CoCu2S8Ti3 (R-3m, #166), Br_{S} (next to 1 Cu and 3 Ti), 1 of 16 replaced by DFT-HSE06 => total spin moment ms of the cell 2.974 μ_B, maximum atom-resolved spin moment 2.033 μ_B
CaCdI4 (C2/m, #12), Te_{I} (next to 1 Ca and 2 Cd), 1 of 24 replaced by rVV10 => energy of substitution 2.18 eV
HfO6ScTa (P4_2nm, #102) by DFT-HSE06 => calculated widest DOS gap near the Fermi level EF 5.109 eV, calculated energy of the lowest unoccupied state relative to the highest occupied state 5.109 eV
GaIr2Ni5 (Fmmm, #69) by DFT-PBEsol => B0 249 GPa